Calculated properties

Formula	Symmetry	System	Method	Result	experiment
V4CaO8	Cm, monoclinic	-	r²SCAN+U	density 4.25 g/cm³; energy above competing phases 99 meV/atom	-
RuInBa2O6	P-3m1, trigonal	-	DFT-r2SCAN	density 6.77 g/cm³; energy above competing phases 29 meV/atom; cohesive energy 5.17 eV/atom	-
Ir2Sr2O7	Fd-3m, cubic	-	DFT-r2SCAN	density 7.86 g/cm³; energy above competing phases 71 meV/atom; cohesive energy 5.11 eV/atom; states at Fermi level 0.56 per eV per atom	-
WTaB	Cmcm, orthorhombic	-	DFT-r2SCAN	density 16.22 g/cm³; energy above competing phases 21 meV/atom; cohesive energy 7.96 eV/atom; states at Fermi level 0.29 per eV per atom	-
CsCl-type MgRh	Pm-3m	-	DFT-r2SCAN	density 7.16 g/cm³; energy above competing phases -59 meV/atom; cohesive energy 4.04 eV/atom; states at Fermi level 0.45 per eV per atom	-
NiMg	Pm-3m, cubic	-	DFT-r2SCAN	density 5.02 g/cm³; energy above competing phases 56 meV/atom; cohesive energy 3.27 eV/atom; states at Fermi level 0.31 per eV per atom	-
Al4GaSb5	R3m, rhombohedral	-	DFT-r2SCAN	density 4.46 g/cm³; energy above competing phases 1 meV/atom; cohesive energy 3.25 eV/atom	-
BaGe3	P63/mmc, hexagonal	-	r²SCAN+rVV10	density 5.78 g/cm³; energy above competing phases 65 meV/atom; cohesive energy 4.02 eV/atom; states at Fermi level 0.33 per eV per atom	-
MnSrN2	P21/c, monoclinic	-	DFT-r2SCAN	density 4.91 g/cm³; energy above competing phases 31 meV/atom; cohesive energy 4.46 eV/atom	-
Nd3P2Te	P-3m1, trigonal	-	DFT-r2SCAN	density 6.20 g/cm³; energy above competing phases -9 meV/atom; states at Fermi level 0.23 per eV per atom	-
MnTaSi	Ima2, orthorhombic	no spin	DFT-r2SCAN	density 10.93 g/cm³; cohesive energy 5.73 eV/atom; states at Fermi level 0.422 per eV per atom	-
Nd5Bi3	P63/mcm	-	DFT-r2SCAN	density 8.71 g/cm³; energy above competing phases -13 meV/atom; states at Fermi level 0.83 per eV per atom	-
Ag2MgSnTe4	I-4	-	DFT-r2SCAN	density 5.36 g/cm³; energy above competing phases -1 meV/atom; cohesive energy 2.86 eV/atom	-
Mg16OS15	I-43m, cubic	-	r²SCANh	density 2.12 g/cm³; energy above competing phases 64 meV/atom	-
FeBi2O6	P42/mnm, tetragonal	-	r²SCAN+U	density 8.03 g/cm³; energy above competing phases 65 meV/atom; states at Fermi level 0.20 per eV per atom	-
In16As15P	I-43m, cubic	-	r²SCAN+rVV10	density 5.56 g/cm³; energy above competing phases 0 meV/atom; cohesive energy 3.23 eV/atom	-
Y2GeO2	I4/mmm, tetragonal	-	DFT-r2SCAN	density 4.96 g/cm³; energy above competing phases 188 meV/atom; cohesive energy 6.23 eV/atom; states at Fermi level 0.34 per eV per atom	-
stannite ZnCu2SiTe4	I-42m, tetragonal	-	DFT-r2SCAN	density 5.71 g/cm³; energy above competing phases 12 meV/atom; cohesive energy 3.10 eV/atom	density = 5.77 g/cm³ (stannite, 300 K, X-ray)
Ca4N2HI	R-3m, rhombohedral	-	r²SCAN+rVV10	density 3.44 g/cm³; energy above competing phases 21 meV/atom; cohesive energy 3.97 eV/atom	-
CoCu2O4	Fd-3m, cubic	-	r²SCAN+U+rVV10	density 5.95 g/cm³; energy above competing phases 82 meV/atom; states at Fermi level 0.03 per eV per atom	-
RbCdN3O6	R3, rhombohedral	-	r²SCAN+rVV10	density 3.72 g/cm³; energy above competing phases 98 meV/atom; cohesive energy 3.82 eV/atom	-
Zn4Pd13Nd6	Im-3m, cubic	-	DFT-r2SCAN	density 9.40 g/cm³; energy above competing phases -39 meV/atom; states at Fermi level 0.33 per eV per atom	-
Rb2S3	Cmc21	-	r²SCAN+rVV10	density 3.01 g/cm³; energy above competing phases -42 meV/atom; cohesive energy 3.14 eV/atom	density = 2.68 g/cm³
InNiLa	P-62m, hexagonal	-	r²SCAN+rVV10	density 7.86 g/cm³; energy above competing phases 38 meV/atom; cohesive energy 4.43 eV/atom; states at Fermi level 0.92 per eV per atom	-
AuO	P21/c, monoclinic	-	DFT-r2SCAN	density 11.99 g/cm³; energy above competing phases 11 meV/atom; cohesive energy 3.24 eV/atom	-
rock-salt SrS	Fm-3m	-	r²SCAN+rVV10	density 3.65 g/cm³; cohesive energy 5.00 eV/atom	density = 3.7 g/cm³ (NaCl type), cohesive energy = 212 kcal/mol (0 K)
ZrSiTe	P4/nmm	-	rev-vdW-DF2	density 6.28 g/cm³; energy above competing phases -48 meV/atom; states at Fermi level 0.16 per eV per atom	density = 6.309 g/cm³ (tetragonal, X-ray density from lattice parameters)
GaPdTb	Pnma, orthorhombic	-	DFT-r2SCAN	density 9.47 g/cm³; energy above competing phases -37 meV/atom; states at Fermi level 0.54 per eV per atom	-
MgBeSn2As4	I-4	-	DFT-r2SCAN	density 4.77 g/cm³; energy above competing phases 23 meV/atom; cohesive energy 3.25 eV/atom	-
Sr16WSi7O32	P1	-	r²SCAN0	density 4.83 g/cm³	-
MnPt2Se6	C2/m	-	r²SCAN+rVV10	density 7.56 g/cm³; energy above competing phases 22 meV/atom; cohesive energy 4.02 eV/atom; states at Fermi level 0.05 per eV per atom	-
Sn4Se4Br	I4/m, tetragonal	-	r²SCAN+rVV10	density 5.59 g/cm³; energy above competing phases 58 meV/atom; cohesive energy 3.38 eV/atom; states at Fermi level 0.29 per eV per atom	-